| crystal | system | functional | remark | F 1s core-level shift (CLS) from the line of F bound to Si in gas-phase SiF₂ [eV] | initial-state contribution to the F 1s core-level shift relative to F bonded to Si in gas-phase SiF₂ [eV] | final-state component ΔE_final of the F 1s shift from F bonded to Si in SiF₂ gas [eV] |
|---|---|---|---|---|---|---|
| hydroxylated monoclinic HfO2(-111), with 2.3 terminal OH and 2.3 bridging OH per nm² | F atom (bonded to Si) of intact adsorbed SiF2, coverage 0.76 per nm² | r2SCAN ΔSCF on r2SCAN+rVV10 geometries | not checked against measurements | -2.10 | -0.75 | -1.35 |